vdW-DF-C09 gives MgNi (R-3m) a density of states N(E) averaged over approximately EF ± 0.2 eV of 0.754 states/eV per atom.